First-principles data

crystal; symmetry; theory; result
Ca2 Ge4 Ir3 Ni1; P4̄m2, #115; r²SCAN; "resistivity times mean free path along worst axis 33.6 ×10⁻¹⁶ Ω m²; spin polarisation of current 9 %"
Ba1 Ge1 In1 Pd2; P4/nmm, #129; r²SCAN; resistivity times mean free path along worst axis 25.3 ×10⁻¹⁶ Ω m²
Au2 In1 Sn1; Pm, #6; r²SCAN; resistivity times mean free path along worst axis 12.6 ×10⁻¹⁶ Ω m²
Co2 Ga4 Rh1; I4/mmm, #139; r²SCAN; resistivity times mean free path along worst axis 18.3 ×10⁻¹⁶ Ω m²
Sc2Ga3Al; Fmmm; r²SCAN; resistivity times mean free path along worst axis 20.8 ×10⁻¹⁶ Ω m²
Ag2 Al7 Sc3; R3̄m, #166; r²SCAN; resistivity times mean free path along worst axis 22.6 ×10⁻¹⁶ Ω m²
Ga5 Ni13; C2/m, #12; r²SCAN; "resistivity times mean free path along worst axis 24.6 ×10⁻¹⁶ Ω m²; spin polarisation of current -3 %"
Ag1 S6 Ti3; P3̄1c, #163; r²SCAN; resistivity times mean free path along worst axis 126 ×10⁻¹⁶ Ω m²
Hf1 La3 P4; Cmmm, #65; r²SCAN; resistivity times mean free path along worst axis 27.5 ×10⁻¹⁶ Ω m²
Fe9 Ta2 Y1; R3̄m, #166; r²SCAN; "resistivity times mean free path along worst axis 30.0 ×10⁻¹⁶ Ω m²; spin polarisation of current 20 %"
Sc2HfZrAs4; P2/m; r²SCAN; resistivity times mean free path along worst axis 16.2 ×10⁻¹⁶ Ω m²
La2PtCu3; Fmmm; r²SCAN; resistivity times mean free path along worst axis 16.1 ×10⁻¹⁶ Ω m²
B1 Co4 Gd1; P6/mmm, #191; r²SCAN; "resistivity times mean free path along worst axis 19.9 ×10⁻¹⁶ Ω m²; spin polarisation of current -38 %"
Al3 Pd4 Ti1; R3̄m, #166; r²SCAN; resistivity times mean free path along worst axis 17.2 ×10⁻¹⁶ Ω m²
Au3 Ba2 Ga4 Ge1; P4̄m2, #115; r²SCAN; resistivity times mean free path along worst axis 49.2 ×10⁻¹⁶ Ω m²
ScHf3Co2; Pmc21; r²SCAN; resistivity times mean free path along worst axis 30.3 ×10⁻¹⁶ Ω m²
Y2Pd3Au3; R32; r²SCAN; resistivity times mean free path along worst axis 16.0 ×10⁻¹⁶ Ω m²
Ir3 Rh1 Sc4; I4/mmm, #139; r²SCAN; resistivity times mean free path along worst axis 28.0 ×10⁻¹⁶ Ω m²
NpIr3B2; P6/mmm; r²SCAN; "resistivity times mean free path along worst axis 27.1 ×10⁻¹⁶ Ω m²; spin polarisation of current -6 %"
Au1 Ru3 Y4; P4/mmm, #123; r²SCAN; resistivity times mean free path along worst axis 16.2 ×10⁻¹⁶ Ω m²
Mg7Rh2Sn2; Immm; r²SCAN; resistivity times mean free path along worst axis 19.9 ×10⁻¹⁶ Ω m²
Pd7Ge2Sb; I4/mmm; r²SCAN; resistivity times mean free path along worst axis 15.7 ×10⁻¹⁶ Ω m²
Al1 Te1 Y2; Cmcm, #63; r2SCAN+rVV10; resistivity times mean free path along worst axis 36.7 ×10⁻¹⁶ Ω m²
Al7 Au1 Sr2; P4̄m2, #115; r²SCAN; resistivity times mean free path along worst axis 103 ×10⁻¹⁶ Ω m²
Sr5CaAg2; Immm; r²SCAN; resistivity times mean free path along worst axis 31.8 ×10⁻¹⁶ Ω m²
Ir2 Y3 Zn9; Immm, #71; r²SCAN; resistivity times mean free path along worst axis 25.8 ×10⁻¹⁶ Ω m²
Ca3 Pd1 Sn5; P6̄2m, #189; r²SCAN; resistivity times mean free path along worst axis 25.1 ×10⁻¹⁶ Ω m²
Ba1 Ge1 Zn1; P6₃/mmc, #194; r²SCAN; resistivity times mean free path along worst axis 151 ×10⁻¹⁶ Ω m²
Al2 Nb1 Ti1; I4̄m2, #119; r²SCAN; resistivity times mean free path along worst axis 15.2 ×10⁻¹⁶ Ω m²
La2Zn15Ga2; R-3m; r²SCAN; resistivity times mean free path along worst axis 22.8 ×10⁻¹⁶ Ω m²
Ag2 Au1 Sb1; P4/mmm, #123; r²SCAN; resistivity times mean free path along worst axis 11.9 ×10⁻¹⁶ Ω m²
HfTa3Cr8; P3m1; r²SCAN; resistivity times mean free path along worst axis 17.7 ×10⁻¹⁶ Ω m²